* FeRh2Ge (I4/mmm, #139), (100) face, 7.9 Å thin film: r2SCAN meta-GGA specific surface energy 1.94 J/m²
* Mg3GeSi4N8 (C2, #5): WC calculated maximum bandgap in the neighbourhood of the Fermi energy 1.083 eV, calculated E_gap (HOMO-LUMO) 0.000 eV
* NbSnS2Se2 (P-3m1, #164), Fe substituting for Sn, 1 in every 4 substituted: PBEsol+DMFT max. long-lived d moment (PM state) 1.684 μB, largest unscreened (instantaneous) d-shell local moment 2.140 μB
* TaMnGa2 (P4/mmm, #123), neutral Ga-on-Ta antisite, cell size N_atoms = 32: DFT (PBEsol) N(E) within ~0.4 eV of EF 0.510 states/eV per atom, spin polarization near the Fermi level -9.77 %, largest on-site spin moment 2.789 μB